Simulation summary

At the SevenNet-0 (machine-learned potential) level, ordered Rb₀.₅Na₀.₅LiO (Pmn2₁, no. 31) shows a cell volume per atom of 17.0 Å^3/atom.

At the PBE0@PBE level, a CaPbTe₂(11-20) slab (R-3m, no. 166) (slab thickness = 4.5 Å) shows an ionization potential of 5.79 eV.

According to GGA-PBE, ordered Sn₀.₂₅Si₀.₇₅C (R3m, no. 160) has a cell length a of 3.221 Å and a cell parameter along the c axis of 31.75 Å.

At the GGA-PBE level, a LaPd₂Sb₂(100) slab (P4/nmm, no. 129) (slab thickness = 9.4 Å) shows an electron work function of 4.13 eV.